NiTiF₆ (R3̄), (101̄1) surface plane; DFT (r2SCAN); specific surface energy: 0.58 J m⁻²
CrAl₇ (Fm3̄m), (331) surface plane; DFT (r2SCAN); specific surface energy: 1.15 J m⁻²
Ge₅Te₆ (C2/c), (021) surface plane; DFT (r2SCAN); specific surface energy: 0.18 J m⁻²
Zn₅In₂Te₈ (I4̄m2), (211) surface plane; r²SCAN+rVV10 (remark: perhaps lowered by a distortion); specific surface energy: 0.51 J m⁻²
Th₅Ge₄Se (Immm), (011) surface plane; DFT (r2SCAN); specific surface energy: 1.12 J m⁻²
LaRh₆Ge₄ (P6̄m2), (112̄1) surface plane; DFT (r2SCAN); specific surface energy: 1.71 J m⁻²
Sb₂TeS₂ (C2/m), (100) surface plane; r²SCAN+rVV10; specific surface energy: 0.18 J m⁻²
Zr₁₀In₃Sb₃ (P6̄2m), (112̄2) surface plane; DFT (r2SCAN); specific surface energy: 1.53 J m⁻²
LiMg₃Ga₃ (Cmcm), (131) surface plane; DFT (r2SCAN); specific surface energy: 0.73 J m⁻²
BeGeN₂ (Pna2₁), (210) surface plane; r²SCAN+U; specific surface energy: 2.29 J m⁻²
Ti₁₀Ga₃As₃ (P6̄2m), (101̄2) surface plane; DFT (r2SCAN); specific surface energy: 1.84 J m⁻²
monoclinic FeGe, (510) surface plane; DFT (r2SCAN); specific surface energy: 1.28 J m⁻²
Zr4FePt (I422), (100) surface; DFT (r2SCAN); specific surface energy: 1.93 J m⁻²
Cu₂SiO₃ (Cmc2₁), (110) surface plane; DFT (r2SCAN); specific surface energy: 0.60 J m⁻²
Ho₃CuGeS₇ (P6₃), (101̄1) surface plane; DFT (r2SCAN); specific surface energy: 0.76 J m⁻²
Zr₃Al₂N (P4₁32), (211) surface plane; DFT (r2SCAN); specific surface energy: 1.91 J m⁻²